Calculated properties

* RuAgO3 (space group Pmmm): PBEsol+DMFT largest paramagnetic-state d-shell local moment at long times 0.441 Bohr magnetons, largest instantaneous d-shell magnetic moment 1.611 Bohr magnetons
* A15 iron (001) surface, film 5.0 angstroms in thickness: GGA-PBEsol surface energy γ 2.84 J/m² [observed: Fe (Im-3m): mean surface energy 2.1 J/m² (generally measured just below the melting point)]
* Zn4S3Se (space group Pmc21), B substituting for Zn (site 2 of 4), 1 in 16: CAM-B3LYP calculated widest band gap in the vicinity of the Fermi level 2.753 eV, calculated E$_{gap}$ (HOMO-LUMO) 0.000 eV
* montroydite (HgO) (space group Pnma), S substituting for O, 1 in 16: HSE06+D3(BJ) calculated widest band gap in the vicinity of the Fermi level 2.199 eV, calculated E$_{gap}$ (HOMO-LUMO) 2.199 eV [observed: undoped HgO (montroydite, Pnma): band gap 1.9 eV]